Calculated properties

| compound | symmetry | functional | remark | formation energy [eV/atom] |
|---|---|---|---|---|
| orthorhombic InSbTe3 | #36 | rev-vdW-DF2 | - | -0.2 |
| Zr6W | R-3 | GAM | doubtful: it includes the strain energy of another functional's geometry | 0.2 |
| trigonal SnTiZrSe6 | #156 | HSE06 | doubtful: it includes the strain energy of another functional's geometry | -1.0 |
| rhombohedral ZrLaN2 | #166 | SG4 | - | -1.7 |
| monoclinic AlGa2Ni6 | #12 | r²SCAN+rVV10 | doubtful: it includes the strain energy of another functional's geometry | -0.3 |
| triclinic C28H14Cl2N4 | #2 | r²SCAN+D3(BJ) | - | 0.0 |
| orthorhombic GaPt6Ta | #65 | MACE-MPA-0 (machine-learned potential) | - | -0.6 |
| monoclinic ordered MgPt2Al0.5Ga1.5 | #5 | PBEsol | - | -0.7 |
| triclinic GaV3Y4O12 | #2 | r²SCAN | - | -3.3 |
| trigonal Al4GaBSb6 | #156 | PET-OMAD-S (machine-learned potential) | - | 0.1 |
| monoclinic Ta2ScLuO8 | #3 | LAK | doubtful: it includes the strain energy of another functional's geometry | -3.6 |
| GdLiS2 | R-3m | MACE-MPA-0 (machine-learned potential) | - | -1.8 |